DFT results

An O atom (bonded to 1 In and 2 Ga; 3.46 Å from the defect) at an O vacancy with one H 2.5 Å away (charge -1; as H on metal; the missing O was bonded to 4 In; the metals nearest to the vacant site are In at 1.9 Å, In at 2.0 Å, In at 2.5 Å, In at 2.7 Å and Ga at 3.6 Å) in amorphous InGaZnO4 with a low mass density of 5.53 g cm⁻³ was studied in LAK on r2SCAN geometries (remark: such values missed their lab check; a learned potential made the glass; metals trap two of the electrons, and in HSE06 such forms are almost never as stable as charge +1; includes a lasting rearrangement of the glass), where its electric quadrupole coupling constant C_Q of the O-17 nucleus equals 5.38 MHz.
An O atom (bonded to 2 In and 1 Ga at 1.87 to 2.21 Å) in amorphous In-Ga-O with In:Ga = 2:1 (defect-free, quenched sample 4) was studied in HSE06 on r2SCAN geometries (remark: such values missed their lab check; a learned potential made the glass), where its electric quadrupole coupling constant C_Q of the O-17 nucleus equals 3.10 MHz.